Computed values

* monoclinic Cu2CdSnO4 (space group C2/m), (001) biaxial strain, ε = +1%: HSE03 calculated band gap 1.2 eV
* cubic KNbH3 (space group Pm-3m): GGA-PBEsol volume 12 Å³ per atom
* monoclinic Hf8C3N3 (space group C2/m): r²SCAN volume 14 Å³ per atom
* MnFePtNi (space group Pmmm), -3% uniaxial strain along [001]: GGA-PBEsol calculated band gap 0.0 eV
* monoclinic ZrTiNi2Si4 (space group Pm), (010) biaxial strain, ε = +4.5%: WC density of states within about 0.2 eV of the Fermi level 0.364 states/eV per atom
* Hf3TiN4 (space group Pm-3m), +1% uniaxial strain along [111]: AM05 density of states within about 0.2 eV of the Fermi level 0.384 states/eV per atom
* tetragonal CuO (space group P4_2/mmc), (100) biaxial strain, ε = +4.5%: SevenNet-0 (machine-learned potential) energy relative to the unstrained cell 31.45 meV/atom, mean in-plane stress, positive in tension 10.25 GPa
* rhombohedral Ni3CuAl4 (space group R-3m): GGA-PBEsol lattice constant a 4.077 Å, lattice constant c 19.99 Å, density 6.019 g/cm³, mean distance to the nearest neighbour 2.471 Å, shortest distance from Cu to its first shell of neighbours 2.509 Å, longest distance from Cu to its first shell of neighbours 2.535 Å